Computed values

Within PBE0-D3(BJ), the gas-phase reaction Ti(NH2)3(NMe2) → Ti(NH2)2(NMe2) + NH2 (remark: not checked against measurements) is found to have an enthalpy of bond dissociation at 298 K of 349.1 kJ mol⁻¹ and a ΔrS(298 K, 1 bar) of 160 J/(mol K).
electron-impact dissociative attachment of NH2Cl gas forming NHCl and H⁻ was studied in ωB97M-V//ωB97X-D3(BJ) (remark: not checked against measurements), where its thermodynamic energy threshold E_thr at 0 K equals 3.12 eV.
One Xe atom in phosphosilicate glass with one P to eight Si (modelled as Si32P4O74) (at one cell's bottleneck, in a ring of 9 Si, 1 P and 10 O atoms, centred 2.3 Å from the nearest atom of the undisturbed glass, closest contact Xe to O 2.79 Å) was studied in rev-vdW-DF2 on r²SCAN+rVV10 geometries (remark: not checked against measurements; the glass is a bond-switching model), where its permeation energy barrier ΔE_perm (top of the easiest pathway through the glass, with the free gas as zero) equals 2.35 eV and its percolation barrier for diffusion through the glass, measured from the deepest site equals 2.60 eV.
An O atom (bonded to 3 In and 1 Ga; 3.63 Å from the defect) at an O vacancy (charge +2; the missing O was bonded to 3 In and 1 Ga; nearest metals Ga at 2.1 Å, In at 2.3 Å, In at 2.6 Å, In at 2.6 Å and Ga at 3.3 Å) in amorphous InGaZnO4 of low density (5.53 g/cm³) was studied in DFT (r2SCAN) (remark: not checked against measurements; a learned potential made the glass; includes a lasting rearrangement of the glass; without the cell's charged background, about 0.2 eV higher per unit of positive charge; with the core hole its sign may differ), where its initial-state contribution to the O 1s binding energy shift from the average over O atoms in the defect-free film equals 0.10 eV and its O 1s BE shift (initial state only, same atom, defective minus pristine) equals 0.19 eV.